Calculated properties

We ran r²SCAN+rVV10 on BaRhSb (P2_13) and found that its density of electronic states at εF is 0.25 per eV per atom.